Computed values

Formula  Symmetry  Case  Functional  Result
Sn2GeSe6  No. 162  2D sheet, 2 layers  HSE06@PBE  EA 5.32 eV
yttrium oxide (Y2O3)  No. 167  neutral interstitial Li atom, 30-atom cell  DFT (PBE)  total spin magnetic moment of the cell 1 μB; largest atomic spin magnetic moment 0.474 μB